Simulation summary

monoclinic Ba6IrO2 (No. 12) was studied in r2SCAN (remark: the magnetic order is undecided), where its largest atomic magnetic moment equals 0.02 μ_B, its μ_0M_s equals 0.02 T and its abs((N_↑ − N_↓)/(N_↑ + N_↓)) at E_F equals 26 %.
an orthorhombic AgZnInTe3(100) slab (No. 20) was studied in r²SCAN+rVV10, where its surface energy equals 0.45 J/m².
Within r²SCAN+rVV10, hexagonal Cu7As (No. 187) is found to have a modulus of elasticity in shear of 43 GPa and a Young's modulus E of 118 GPa.
tetragonal Si2Te (No. 121) was studied in HSE06, where its calculated direct gap E_g^dir equals 0.39 eV.
Within r2SCAN, a neutral Se vacancy in Pb2SiSe4 (P21/c) (Se-rich) is found to have a formation energy of 2.14 eV.
Within the study of a defect (r²SCAN+rVV10, against HSE06's band edges, with one trapped carrier's self-interaction removed), K on the Pb site in β-PbO is found to have an E_form (mid-gap Fermi level, growth conditions favoring the defect) of 0.42 eV.
Within r2SCAN, pyrochlore Y2Ge2O7 (Fd-3m) is found to have a STH level depth of 1.54 eV, an energy gain upon hole self-trapping of 0.53 eV and an energy level above the VBM of a hole self-trapped on O of 1.54 eV.
Within the study of adsorption in HSE06+D4 (starting from r²SCAN's structures), an orthorhombic ErRhP(101) slab (No. 62) is found to have a H adsorption energy (HSE06+D4) of -0.78 eV, a CO adsorption energy (HSE06+D4) of -1.818 eV and a HSE06-D4 adsorption energy of H relative to that of CO of 1.03 eV.